Computed values

[SevenNet-l3i5 (machine-learned potential)] Ge3Si5 in Pm, neutral Xe interstitial, 32-atom cell, Ge-rich: E_f = 5.27 eV